{"compound": "ordered Cs0.5Rb1.5Se3", "space_group": "Cm, No. 8", "system": "biaxial ε∥ = -1.5%, (001) plane", "method": "GGA-PBEsol", "remark": "doubtful", "hole eff. mass (directional harmonic avg.) [m_0]": 1.414}
{"compound": "Pb3Zr2O7", "space_group": "I4/mmm, No. 139", "system": "under 3 GPa", "method": "r²SCAN", "hole eff. mass (directional harmonic avg.) [m_0]": 0.551}
{"compound": "Mg2TiO4", "space_group": "Fd-3m, No. 227", "system": "at the lattice parameters of Mg2SiO4", "method": "rev-vdW-DF2", "hole eff. mass (directional harmonic avg.) [m_0]": 1.841}
{"compound": "HfSnS3Se", "space_group": "P3m1", "system": "+2.4% uniaxial strain along [1-100]", "method": "r2SCAN+rVV10", "hole eff. mass (directional harmonic avg.) [m_0]": 0.340}
{"compound": "SnSi6C7", "space_group": "R3m, No. 160", "system": "uniaxially strained by +3% along [11-20], zero transverse strain", "method": "GFN1-xTB (tight binding)", "hole eff. mass (directional harmonic avg.) [m_0]": 2.093}
{"compound": "ordered Ge0.5Si0.5O2", "space_group": "P321, No. 150", "system": "biaxial ε∥ = -2%, (0001) plane", "method": "r²SCAN", "hole eff. mass (directional harmonic avg.) [m_0]": 2.141, "strain energy [meV/atom]": 3.681, "mean in-plane stress σ∥ (positive = tensile) [GPa]": -1.455}
{"compound": "ordered Al2S1.5Se1.5", "space_group": "P2/m, No. 10", "system": "ε_[100] = -1.5%, uniaxial", "method": "PBE+D3(BJ)", "remark": "doubtful", "hole eff. mass (directional harmonic avg.) [m_0]": 0.592}
{"compound": "W2Se3Te", "space_group": "P-3m1", "method": "PBE+D3(BJ)", "hole eff. mass (directional harmonic avg.) [m_0]": 1.352, "GH [GPa]": 44.09, "Hill Young's modulus EH [GPa]": 104.6, "elastic stiffness coefficient c11 [GPa]": 187.0, "elastic stiffness coefficient c12 [GPa]": 32.62}
{"compound": "LiCu4BiO4", "space_group": "C2, No. 5", "system": "biaxial ε∥ = -0.5%, (001) plane", "method": "GGA-PBEsol", "hole eff. mass (directional harmonic avg.) [m_0]": 1.529, "strain energy [meV/atom]": 0.216, "mean in-plane stress σ∥ (positive = tensile) [GPa]": -0.314}
{"compound": "Zn3CdSn2O8", "space_group": "Pm", "system": "-1.2% uniaxial strain along [001]", "method": "AM05", "hole eff. mass (directional harmonic avg.) [m_0]": 1.264}
{"compound": "Zn3SSe2", "space_group": "P3m1, No. 156", "system": "ε_[1-100] = -0.5%, uniaxial", "method": "PBE+D3(BJ)", "hole eff. mass (directional harmonic avg.) [m_0]": 0.278}
{"compound": "PbGeSTe", "space_group": "R3m, No. 160", "method": "GGA-PBE", "hole eff. mass (directional harmonic avg.) [m_0]": 0.120}
{"compound": "WSe2", "system": "2D sheet, both in-plane lattice constants changed by +0.5%", "method": "WC", "hole eff. mass (directional harmonic avg.) [m_0]": 0.417}
{"compound": "Pb2CaI6", "space_group": "P3m1, No. 156", "method": "GGA-PBEsol", "hole eff. mass (directional harmonic avg.) [m_0]": 1.054}
{"compound": "YInAlN3", "space_group": "C2/m", "method": "GGA-PBEsol", "hole eff. mass (directional harmonic avg.) [m_0]": 0.600}
{"compound": "ordered NaBr0.75Cl0.25", "space_group": "Pm-3m, No. 221", "method": "GGA-PBEsol", "hole eff. mass (directional harmonic avg.) [m_0]": 0.996}
{"compound": "ordered Ga0.5Al0.5P", "space_group": "P3m1, No. 156", "system": "biaxial ε∥ = -1.2%, (11-20) plane", "method": "DFT-LDA", "hole eff. mass (directional harmonic avg.) [m_0]": 0.320, "strain energy [meV/atom]": 3.376, "mean in-plane stress σ∥ (positive = tensile) [GPa]": -2.288}
{"compound": "ordered NaTa0.5Nb0.5O3", "space_group": "P4/mmm, No. 123", "system": "biaxial ε∥ = -4.5%, (001) plane", "method": "GGA-PBE", "remark": "doubtful", "hole eff. mass (directional harmonic avg.) [m_0]": 1.642}
{"compound": "GaAl5As6", "space_group": "Cm, No. 8", "method": "optB88-vdW", "hole eff. mass (directional harmonic avg.) [m_0]": 0.215}
{"compound": "CuAu-ordered Al0.5In0.5As", "system": "biaxial ε∥ = +1.2%, (001) plane", "method": "GGA-PBE", "hole eff. mass (directional harmonic avg.) [m_0]": 0.117, "strain energy [meV/atom]": 2.109, "mean in-plane stress σ∥ (positive = tensile) [GPa]": 1.026}
{"compound": "In3Al3P2As4", "space_group": "Cm, No. 8", "system": "(010)-plane biaxial strain: +1.6%, cell clamped out of plane", "method": "GGA-PBEsol", "hole eff. mass (directional harmonic avg.) [m_0]": 0.132, "strain energy [meV/atom]": 6.028, "mean in-plane stress σ∥ (positive = tensile) [GPa]": 2.408}
{"compound": "Mg2AsBr", "space_group": "R3m, No. 160", "method": "r2SCAN+D3(BJ)", "remark": "doubtful", "hole eff. mass (directional harmonic avg.) [m_0]": 0.366}
{"compound": "Ag3VO4", "space_group": "C2/c, No. 15", "method": "GGA-PBEsol", "hole eff. mass (directional harmonic avg.) [m_0]": 1.096}
{"compound": "GaAl2N3", "space_group": "C222, No. 21", "system": "biaxial ε∥ = +2%, (100) plane", "method": "r²SCAN", "hole eff. mass (directional harmonic avg.) [m_0]": 0.603, "strain energy [meV/atom]": 7.453, "mean in-plane stress σ∥ (positive = tensile) [GPa]": 5.439}
{"compound": "ordered Hf0.25Zr0.5Ti0.25O2", "space_group": "I-4, No. 82", "system": "uniaxially strained by +3% along [001], zero transverse strain", "method": "GGA-PBEsol", "hole eff. mass (directional harmonic avg.) [m_0]": 1.607, "strain energy [meV/atom]": 8.254, "uniaxial tensile stress (negative in compression) [GPa]": 8.211}
{"compound": "Sr2HfSnO6", "space_group": "C2/m, No. 12", "system": "under 4.5 GPa", "method": "GGA-PBE", "remark": "doubtful", "hole eff. mass (directional harmonic avg.) [m_0]": 2.117}
{"compound": "Mg3Zn3S5Se", "space_group": "P3m1", "system": "-0.75% uniaxial strain along [11-20]", "method": "r²SCAN", "hole eff. mass (directional harmonic avg.) [m_0]": 0.501, "strain energy [meV/atom]": 0.308, "uniaxial tensile stress (negative in compression) [GPa]": -0.578}
{"compound": "GaB5N3P3", "space_group": "Amm2", "method": "DFT-LDA", "hole eff. mass (directional harmonic avg.) [m_0]": 0.141}
{"compound": "YGaAl2N4", "space_group": "P3m1, No. 156", "method": "r²SCAN", "hole eff. mass (directional harmonic avg.) [m_0]": 0.874}
{"compound": "ordered Sn0.5Si0.5O2", "space_group": "F-43m, No. 216", "method": "r²SCAN", "remark": "doubtful", "hole eff. mass (directional harmonic avg.) [m_0]": 2.583}
{"compound": "ordered In0.5Ga0.5Se", "space_group": "R3m, No. 160", "method": "r2SCAN+D3(BJ)", "hole eff. mass (directional harmonic avg.) [m_0]": 0.209}
{"compound": "Zn3O2S", "space_group": "Imm2, No. 44", "method": "DFT-LDA", "remark": "doubtful", "hole eff. mass (directional harmonic avg.) [m_0]": 0.345}